r2SCAN+rVV10 run on YMo4N5 (space group P4/mmm, tetragonal) finished: enthalpy of formation = -0.9 eV per atom